- Pt₉CdIn₂ [#164]: GGA-PBEsol formation enthalpy -0.31 eV per atom